Calculated properties

calcium nickel nitride (CaNiN) (space group P42/mmc), boron atom occupying a nitrogen lattice site, 1-in-8 replacement by GGA-PBEsol -> electronic density of states near the Fermi level (within about 0.4 eV) 0.423 states/eV per atom
(010) CN surface (space group Pnnm), 10.6 Å slab by GGA-PBEsol -> E_surf 2.11 J/m2
Mg2PdZn5 (space group I4/mmm), neutral Mg vacancy, 32-atom cell by r²SCAN -> mean outward displacement of first-shell atoms from the defect site -0.090 angstrom, maximum change in position of a host atom 0.202 angstrom
Ba3MgTaNbO9 (space group P3m1), neutral barium vacancy (site 2 of 3), 30-atom supercell by BLYP -> total spin magnetic moment of the cell 1.997 Bohr magnetons, max. atomic spin moment ms 0.317 Bohr magnetons
rhodium(III) bromide (RhBr3), sulfur atom occupying a bromine lattice site in a sheet, 1-in-24 replacement by r2SCAN+D3(BJ)-ATM -> theoretical maximum bandgap in the neighbourhood of the Fermi energy 0.971 eV, theoretical energy of the lowest unoccupied state relative to the highest occupied state 0.971 eV
(100) KNa2CrO4 surface (space group I-42m), 11.5 Å slab by HSE -> ionization energy 5.50 eV
ordered Sc2In0.5Al0.5 (space group P-6m2) by LDA (remark: doubtful: it includes the strain energy of another functional's geometry) -> ΔHf -0.41 eV per atom
Sc2PdAu (space group P4/mmm), (110) surface, 4.7 Å film by GGA-PBEsol -> electronic density of states near the Fermi level (within about 0.2 eV) 0.874 states/eV per atom
CaCu3Si3GeO12 (space group R-3) by HSE -> theoretical band gap 4.22 eV
AuAg4, (110) film, film thickness ~9 Å, {210}-oriented with respect to the parent cubic axes, In in place of the outermost Ag by r²SCAN (remark: doubtful) -> electronic density of states near the Fermi level (within about 0.2 eV) 0.348 states/eV per atom
(10-10) Mg3Y3IrPt2 surface (space group P-62m), 12.6 Å slab by r²SCAN -> theoretical band gap 0.00 eV
Rb2TlP (space group Amm2) by MACE-MPA-0+D3(BJ) (machine-learned potential) -> bulk modulus 22 GPa
Hf2TaTe6 (space group C2/m) by HSE06+D3(BJ) -> V/N 27.3 Å^3/atom
Cu2CoSnSe4 (space group I-42m), Pb substituting for Cu, 1 in 8 by HSE (remark: doubtful: it includes the strain energy of another functional's geometry) -> substitution energy 1.62 eV
RaI4 (space group P-1), S substituting for I (site 2 of 4), 1 in 24 by GGA-PBEsol -> theoretical maximum bandgap in the neighbourhood of the Fermi energy 1.098 eV, theoretical energy of the lowest unoccupied state relative to the highest occupied state 0.066 eV
(010) Hg2Zn3S2Te3 surface (space group Imm2), 8.5 Å slab by HSE -> ionization energy 5.21 eV
iron(III) sulfide (Fe2S3) (space group R-3c) by LDA (remark: doubtful: it includes the strain energy of another functional's geometry) -> ΔHf -0.74 eV per atom
Cs2Ga2As2O (space group C2/m) by r²SCAN -> modulus of rigidity (Hill average) 20.69 GPa, E_Hill 50.81 GPa, Hill-averaged Poisson ratio 0.228, vL (polycrystal) 3.409 km/s, vt (polycrystal) 2.024 km/s, elastic-constant Debye temperature TD 222.9 K
Ca2TeO5 (space group C2/c), neutral tellurium vacancy, 32-atom supercell by BEEF-vdW -> total spin magnetic moment of the cell 2 Bohr magnetons, max. atomic spin moment ms 0.512 Bohr magnetons
Sc5Rh6Ga (space group Immm), neutral Sc vacancy (site 3 of 3), 24-atom cell, from the pure elements by TPSS (remark: doubtful: it includes the strain energy of another functional's geometry) -> defect formation energy 3.64 eV
Sr4Cd2Bi3Sb (space group Cm) by r²SCAN -> conduction-band effective mass 0.06 m_e
Ti3NbAl2C2 (space group P3m1), neutral niobium-on-titanium antisite defect (site 3 of 3), 32-atom supercell by r²SCAN -> electronic density of states near the Fermi level (within about 0.4 eV) 0.332 states/eV per atom
(010) SrAu2SnSe4 surface (space group I222), 19.7 Å slab by GGA-PBEsol -> theoretical direct gap Eg,dir 0.626 eV
protactinium tetrachloride (PaCl4) (space group I41/amd), (110) surface, 8.8 Å slab by mTASK -> magnetic moment per atom 0.20 μB per atom
Ni8Ga2Sb (space group C2/m) by GGA-PBEsol (remark: without LO-TO splitting) -> highest phonon wavenumber at q = 0 (without LO–TO splitting) 269 1/cm
UReB3 (space group P63/mmc) by HISS -> electronic density of states near the Fermi level (within about 0.4 eV) 0.148 states/eV per atom
SrScSb (space group P4/nmm) by GGA-PBEsol -> electronic density of states near the Fermi level (within about 0.4 eV) 1.192 states/eV per atom
TlHBr2, (100) film, approximately 7 Å thick, indexed in the ordered unit cell, with I on the outermost Br sites by HSE -> theoretical direct gap Eg,dir 3.367 eV
ordered CdS0.75Se0.25 (space group P-4m2), neutral cadmium vacancy (next to 2 S and 2 Se), 32-atom supercell by GGA-PBEsol (remark: doubtful: the moment doesn't fit the electron count, so bands are partly filled on this k-mesh) -> theoretical maximum bandgap in the neighbourhood of the Fermi energy 0.934 eV, theoretical energy of the lowest unoccupied state relative to the highest occupied state 0.000 eV
(010) Sc6AsS5 surface (space group C2/m), 11.0 Å slab by r2SCAN+rVV10 -> electronic density of states near the Fermi level (within about 0.2 eV) 0.461 states/eV per atom
Sr3Ga3Si2SbO14 (space group P321), indium atom occupying a gallium lattice site, 1-in-6 replacement by HSE -> theoretical maximum bandgap in the neighbourhood of the Fermi energy 5.290 eV, theoretical energy of the lowest unoccupied state relative to the highest occupied state 5.290 eV
Ta5Mo (space group P-3m1) by r2SCAN+SOC -> electronic density of states near the Fermi level (within about 0.2 eV) 1.076 states/eV per atom